{"formula": "Ti3VSi3Ge", "sg": "Pm", "xc": "PET-OMat-S (machine-learned potential)", "E_f [eV/atom]": -0.6}
{"formula": "ZrSn2Se6", "case": "free-standing 2D crystal", "xc": "DFT (LDA)", "E_f [eV/atom]": -0.6}
{"formula": "alpha-TiO", "sg": "C2/m", "xc": "DFT (r2SCAN)", "remark": "doubtful: it includes the strain energy of another functional's geometry", "E_f [eV/atom]": -2.7, "experiment": "formation enthalpy = -542.7 kJ/mol (monoclinic, 298 K)"}
{"formula": "CsRbW4S12", "sg": "F-43m", "xc": "DFT (PBEsol)", "E_f [eV/atom]": -0.4}
{"formula": "ordered Hf0.5Ti0.5Si2", "sg": "F222", "xc": "revTPSS", "remark": "doubtful: it includes the strain energy of another functional's geometry", "E_f [eV/atom]": -0.7}
{"formula": "ReMoWO9", "sg": "P3m1", "xc": "DFT (r2SCAN)", "E_f [eV/atom]": -2.0}
{"formula": "Ca2AsI", "sg": "R-3m", "xc": "PET-MAD-S 1.6 (machine-learned potential)", "E_f [eV/atom]": -1.7}
{"formula": "K3Au3Sb2", "sg": "R-3m", "xc": "RPBE", "remark": "doubtful: it includes the strain energy of another functional's geometry", "E_f [eV/atom]": -0.5}
{"formula": "Mg2Zn4S3Te3", "sg": "P3m1", "xc": "PET-OMat-S (machine-learned potential)", "E_f [eV/atom]": -0.8}
{"formula": "Mn6GaO8", "sg": "R-3m", "xc": "PBE+U", "E_f [eV/atom]": -1.7}
{"formula": "Mg2CdHg2Te5", "sg": "I-4m2", "xc": "DFT (LDA)", "E_f [eV/atom]": -0.5}
{"formula": "TaReS2Se2", "sg": "R3m", "xc": "MACE-MPA-0 (machine-learned potential)", "remark": "doubtful: it includes the strain energy of another functional's geometry", "E_f [eV/atom]": -0.5}
{"formula": "TiWO5", "sg": "Amm2", "xc": "DFT (PBEsol)", "E_f [eV/atom]": -2.5}
{"formula": "Ga3AlB2N6", "sg": "Amm2", "xc": "rev-vdW-DF2", "E_f [eV/atom]": -0.5}
{"formula": "AlB2-type ThNi2", "xc": "PET-OMat-S (machine-learned potential)", "E_f [eV/atom]": -0.4}
{"formula": "HfSnSi2O8", "sg": "I-4m2", "xc": "DFT (r2SCAN)", "remark": "doubtful: it includes the strain energy of another functional's geometry", "E_f [eV/atom]": -2.9}
{"formula": "Cd3Sb2", "sg": "Pn-3m", "xc": "DFT (PBEsol)", "E_f [eV/atom]": 0.2, "experiment": "Cd3Sb2 (phase not stated): formation enthalpy = -4 kcal/mol (298 K)"}
{"formula": "Ta3Cr2AlB5", "sg": "P63/mmc", "xc": "DFT (PBE)", "E_f [eV/atom]": -0.3}
{"formula": "Pb2TiSnO6", "sg": "P4mm", "xc": "WC", "remark": "doubtful: it includes the strain energy of another functional's geometry", "E_f [eV/atom]": -1.9}
{"formula": "HgAl2S4", "sg": "P-42m", "xc": "DFT (PBEsol)", "remark": "doubtful: it includes the strain energy of another functional's geometry", "E_f [eV/atom]": -0.8}
{"formula": "AlBN2", "sg": "C2/m", "xc": "vdW-DF-cx", "remark": "doubtful: it includes the strain energy of another functional's geometry", "E_f [eV/atom]": -1.0}
{"formula": "Ge4SSeTe2", "sg": "C2/m", "xc": "rSCAN", "remark": "doubtful: it includes the strain energy of another functional's geometry", "E_f [eV/atom]": 0.0}
{"formula": "Al2B2Sb3P", "sg": "P-6m2", "xc": "DFT (LDA)", "E_f [eV/atom]": 0.6}
{"formula": "SrAl2ZrO6", "sg": "R32", "xc": "SCAN", "remark": "doubtful: it includes the strain energy of another functional's geometry", "E_f [eV/atom]": -3.4}